amorphous InGaZnO₄ cooled from the melt at 270 K/ps, In atom (with a share of the trapped electrons; neighbours O at 2.22, 2.25, 2.25, 2.28 and 2.30 Å; nearest metal Ga at 2.92 Å; 1.92 Å from the defect) at an O vacancy (charge 0; the missing O was bonded to 1 In, 1 Ga and 2 Zn; nearest metals Ga at 1.5 Å, In at 1.9 Å, Zn at 2.2 Å, Zn at 2.5 Å and In at 3.5 Å); r2SCAN (remark: such values missed their lab check, which had only other elements; a learned potential made the glass); quadrupole coupling C_Q of ¹¹⁵In: -128 MHz; field-gradient asymmetry η: 0.31